{"compound": "metathesis reaction BH2Br + SiH4 → BH3 + SiH3Br in the gas phase", "method": "ωB97X-D3(BJ)", "length of the reacting B–Br bond in the first reactant [Å]": 1.89, "Mayer bond index for the B-Br bond that reacts in the first reactant": 1.34, "net charge on the B atom in reactant 1 by Hirshfeld partitioning [e]": 0.15, "length of the silicon–hydrogen bond that reacts in the second reactant [Å]": 1.48, "Si–H Mayer bond order in the second reactant (reacting bond)": 0.96, "Hirshfeld charge on Si in the second reactant [e]": 0.29}
{"compound": "entrance-channel complex of the gas-phase TiH2Br2 + BH3 → TiH3Br + BH2Br exchange reaction", "system": "multiplicity = 1", "method": "ωB97X-D3(BJ)", "B–Br distance (bond formed in the reaction) [Å]": 3.81, "bond order (Mayer) of the B–Br bond formed on going from reactants to products": 0.00}